{"formula": "PdAu4Ag3", "case": "(100) film, about 10 Å thick ({110} on the underlying tetragonal axes), with Cd for the outermost Ag", "xc": "HISS", "computed VBM–CBM gap [eV]": 0.00}
{"formula": "Be2Cu4SnGeS8", "sg": "C2", "xc": "HSE06", "computed VBM–CBM gap [eV]": 2.03}
{"formula": "MoWRu6Ge8", "sg": "R3", "xc": "LDA", "computed VBM–CBM gap [eV]": 0.00}
{"formula": "ZrO2", "case": "(110) film, about 7 Å thick, with W for the outermost Zr", "xc": "r2SCAN", "computed VBM–CBM gap [eV]": 0.79}
{"formula": "Cd2S2SeSn", "sg": "#156", "case": "(11-20) facet, thickness t = 4.0 Å", "xc": "r2SCAN", "computed VBM–CBM gap [eV]": 2.49}
{"formula": "strontium iron boride SrFeB", "sg": "#129", "case": "(100) facet, thickness t = 7.4 Å", "xc": "HSE06", "computed VBM–CBM gap [eV]": 0.00}
{"formula": "yttrium niobium boride YNb2B6", "sg": "#191", "case": "(10-10) facet, thickness t = 18.8 Å", "xc": "r2SCAN+SOC", "computed VBM–CBM gap [eV]": 0.00}
{"formula": "pyrite platinum pernitride", "case": "(001) facet, thickness t = 12.0 Å", "xc": "revTPSS", "computed VBM–CBM gap [eV]": 0.00}